First-principles data

clean Si(111)-2×2 with adatoms, band of the wag of SiH2 bonded to Cl and Si (one mode per cell) at the reacting site after the step SiH2Cl2(g) → SiH2Cl* + Cl* (at an adatom and the nearest rest atom (bare Si and bare Si)), cell area 1.5 nm²; rev-vdW-DF2 (remark: not checked against measurements; the product may have lower forms); IR intensity per cell from the dynamic dipole normal to the surface 47 km/mol